Simulation summary

ZrReSi in P-62m, r2SCAN structure / PBEsol + Boltzmann transport with a constant mean free path (remark: the same calculation in r2SCAN missed its lab check; so anisotropic that a polycrystal's value can lie far from the mean) / ordinary R_H (B ∥ a, B → 0, 295 K) 8.04 ×10⁻¹⁰ m³/C / normal Hall coefficient at 295 K in a weak magnetic field parallel to c (negative for n-type conduction) 32.0 ×10⁻¹⁰ m³/C / 295 K ordinary Hall coeff. (low field, avg. over directions, − for electrons, + for holes) 16.0 ×10⁻¹⁰ m³/C
CsCl-type CuBe, DFT-r2SCAN optimised crystal structure / HSE06 + Boltzmann transport with a constant mean free path (remark: the same calculation in r2SCAN missed its lab check) / ordinary Hall effect (OHE) coefficient at 295 K (weak field, negative for electrons) 0.452 ×10⁻¹⁰ m³/C
L10 PdZn, DFT-r2SCAN optimised crystal structure / PBEsol + Boltzmann transport with a constant relaxation time (remark: the same calculation in r2SCAN missed its lab check on Hall coefficients for a constant mean free path; the mean Hall coefficient's sign depends on the scattering that is assumed; so anisotropic that a polycrystal's value can lie far from the mean) / ordinary R_H (B ∥ a, B → 0, 295 K) -0.166 ×10⁻¹⁰ m³/C / normal Hall coefficient at 295 K in a weak magnetic field parallel to c (negative for n-type conduction) 1.24 ×10⁻¹⁰ m³/C / 295 K ordinary Hall coeff. (low field, avg. over directions, − for electrons, + for holes) 0.303 ×10⁻¹⁰ m³/C
TlS in R-3m, r2SCAN structure / PBEsol + Boltzmann transport with a constant mean free path (remark: the same calculation in r2SCAN missed its lab check; without dispersion, so weakly bound layers or chains may lie too far apart; it has a gap, or nearly one, in some functional, so may be no metal; so anisotropic that a polycrystal's value can lie far from the mean) / ordinary R_H (B ∥ a, B → 0, 295 K) -34.7 ×10⁻¹⁰ m³/C / normal Hall coefficient at 295 K in a weak magnetic field parallel to c (negative for n-type conduction) -71.8 ×10⁻¹⁰ m³/C / 295 K ordinary Hall coeff. (low field, avg. over directions, − for electrons, + for holes) -47.1 ×10⁻¹⁰ m³/C
BaRh₂P₂ in I4/mmm, DFT-r2SCAN optimised crystal structure / PBEsol + Boltzmann transport with a constant relaxation time (remark: the same calculation in r2SCAN missed its lab check on Hall coefficients for a constant mean free path; a component's sign depends on the scattering that is assumed) / ordinary R_H (B ∥ a, B → 0, 295 K) -0.248 ×10⁻¹⁰ m³/C / normal Hall coefficient at 295 K in a weak magnetic field parallel to c (negative for n-type conduction) 0.454 ×10⁻¹⁰ m³/C / 295 K ordinary Hall coeff. (low field, avg. over directions, − for electrons, + for holes) -0.014 ×10⁻¹⁰ m³/C
Y₃ReB₇ in Cmcm, relaxed using the r2SCAN functional, a the shortest axis and b the longest / PBEsol + Boltzmann transport with a constant relaxation time (remark: the same calculation in r2SCAN missed its lab check on Hall coefficients for a constant mean free path; the mean Hall coefficient's sign depends on the scattering that is assumed) / ordinary R_H (B ∥ a, B → 0, 295 K) -34.1 ×10⁻¹⁰ m³/C / normal Hall coefficient at 295 K (low field along b, negative for n-type conduction) -19.2 ×10⁻¹⁰ m³/C / normal Hall coefficient at 295 K in a weak magnetic field parallel to c (negative for n-type conduction) -3.17 ×10⁻¹⁰ m³/C / 295 K ordinary Hall coeff. (low field, avg. over directions, − for electrons, + for holes) -18.8 ×10⁻¹⁰ m³/C
SrOs₂P₂ in I4/mmm, DFT-r2SCAN optimised crystal structure / r2SCAN with spin–orbit coupling + Boltzmann transport with a constant mean free path (remark: the same calculation in r2SCAN missed its lab check) / ordinary R_H (B ∥ a, B → 0, 295 K) 2.90 ×10⁻¹⁰ m³/C / normal Hall coefficient at 295 K in a weak magnetic field parallel to c (negative for n-type conduction) -1.47 ×10⁻¹⁰ m³/C / 295 K ordinary Hall coeff. (low field, avg. over directions, − for electrons, + for holes) 1.44 ×10⁻¹⁰ m³/C
Ir / r2SCAN + Boltzmann transport with electron-phonon scattering (remark: this method missed its lab check on Hall coefficients for a constant mean free path) / ordinary Hall effect (OHE) coefficient at 295 K (weak field, negative for electrons) 0.447 ×10⁻¹⁰ m³/C / phonon-limited Hall mobility μ_H at 295 K 9.6 cm² V⁻¹ s⁻¹